{"formula": "Fe2CrO3F3", "sg": "P-1", "xc": "r2SCAN+U", "mass density [g cm⁻³]": 4.35}
{"formula": "Cs3AlCl6 (cesium aluminum chloride)", "sg": "Fm-3m", "xc": "r2SCAN+rVV10", "ΔEf [eV atom⁻¹]": -2.17}
{"formula": "Ti2FeCo6Ge3 (titanium iron cobalt germanide)", "sg": "Immm", "xc": "r2SCAN meta-GGA", "calculated band-gap energy [eV]": 0.00}
{"formula": "Sr2ReTcO6 (strontium rhenium technetium oxide)", "sg": "Fm-3m", "xc": "r2SCAN meta-GGA", "largest atom-resolved magnetic moment [μ_B]": 1.39, "spontaneous magnetization [T]": 0.00}
{"formula": "NaMn4O8 (sodium manganese oxide)", "sg": "C2/m", "case": "element: Na", "xc": "r2SCAN+U", "mean binding energy of sodium in the compound [eV atom⁻¹]": 3.33, "V_avg for 100% Na extraction [V]": 3.33, "(V_filled − V_empty)/V_empty for Na insertion [%]": 23.8, "energy above competing phases after complete Na removal [meV atom⁻¹]": 52, "average voltage for full Na extraction [V]": 3.33}
{"formula": "KTaO2(TeO3)", "sg": "C2/m", "xc": "r2SCAN meta-GGA", "modulus of rigidity [GPa]": 26}
{"formula": "HgNO3", "sg": "C2/m", "xc": "r2SCAN+D4", "total magnetic moment per atom [μ_B/atom]": 0.00}
{"formula": "V2(BO3)(CO3)", "sg": "P2/c", "xc": "r2SCAN meta-GGA", "calculated band-gap energy [eV]": 0.00}